Calculated properties

r2SCAN meta-GGA run on Na7CN2 (space group C2/m) finished: volumetric mass density = 1.36 g/cc, decomposition energy (negative if stable) = 18 meV/atom, E_coh = 2.74 eV atom⁻¹, density of states at the Fermi level = 0.22 per eV per atom
r2SCAN meta-GGA run on modderite (CoAs) finished: maximum local moment m_max = 0.38 μ_B, spontaneous magnetization = 0.15 T, abs(P(E_F)) = 48 %, ferromagnetic stabilization energy relative to the lowest competing magnetic order = 11 meV per magnetic atom
Boltzmann equation in PET-MAD, on a structure that the potential relaxed and DFT didn't, with Al's mass set to 9 run on Fe2VAl (space group Fm-3m), temperature: 300, mass of: Al, mass: 9.0 finished: average lattice thermal conductivity at 300 K from the Boltzmann transport equation (machine-learned potential, mass of one element changed) = 202.05 W/m·K, κ_L along the highest-κ_L direction with one element's mass modified (BTE, MLIP, 300 K) = 202.05 W/m·K, lowest directional κ_L at 300 K from the phonon Boltzmann transport equation using a machine-learning interatomic potential, with one element's mass modified = 202.05 W/m·K, lattice thermal conductivity anisotropy ratio κ_max/κ_min at 300 K (BTE, machine-learned potential, one element's mass changed) = 1.00, MLIP-BTE mean phonon thermal conductivity κ_ph at 300 K with no isotopic disorder and the atomic mass of one element replaced = 230.36 W/m·K, mean frequency-normalised phonon broadening at 300 K from Boltzmann transport using an ML force field with one element's atomic mass artificially changed = 0.10 %
HSE06 hybrid DFT run on ordered Mg0.8Hg0.2S (space group R3m, #160) finished: κ_L along the highest-κ_L direction (BTE, HSE06, 300 K) = 10.69 W/m·K
r2SCAN meta-GGA run on LiB (space group P63/mmc), (21-30) surface finished: WF = 2.74 eV
HSE06 hybrid DFT run on BaSr2V2O8 (space group R-3m, #166) finished: computed smallest direct gap = 5.57 eV, volumetric mass density = 4.75 g/cc, decomposition energy (negative if stable) = 2 meV/atom
DFT (PBEsol) run on Ca2Pt3In (space group R-3m) finished: magnetic moment per atom = 0.00 Bohr magnetons per atom
r2SCAN meta-GGA run on Sc3Ir4In(1 1 1) surface (space group Im-3m, #229) finished: E_surf = 2.19 J/m2
TASK run on CaSiTeO6 (space group P-6c2, #188) finished: computed E_g^dir − E_g (TASK) = 0.29 eV
HSE06 hybrid DFT run on Sr2CaNb4O8Te (space group P21/m, #11) finished: computed VBM–CBM gap = 1.81 eV
r2SCAN meta-GGA run on NaZnBiSb (space group I4/mmm, #139) finished: volumetric mass density = 6.18 g/cc, decomposition energy (negative if stable) = 119 meV/atom, E_coh = 2.04 eV atom⁻¹, density of states at the Fermi level = 0.31 per eV per atom
Meep, on r2SCAN+rVV10 with the gap of HSE06 run on CsNaIn2Te4 (space group P4/mcc, #124) finished: polarization extinction ratio (PER) of the wire grid at 248 nm = 55.1 dB, optical transmission through the wire-grid polarizer (WGP) at 248 nm = 41 %
HSE06 hybrid DFT run on Ga2GeSe (space group R3m) finished: computed VBM–CBM gap = 0.00 eV
r2SCAN meta-GGA run on CuBS2 (space group Pmc21, #26) finished: formation energy per atom = -0.40 eV atom⁻¹
r2SCAN+rVV10 run on LiGa6Si(0 3 1) surface (space group Imm2, #44) (remark: perhaps lowered by a distortion) finished: E_surf = 0.95 J/m2
r2SCAN+D4 run on ZrNb2 (space group P4/nmm, #129) finished: volumetric mass density = 7.83 g/cc, decomposition energy (negative if stable) = 60 meV/atom, density of states at the Fermi level = 1.46 per eV per atom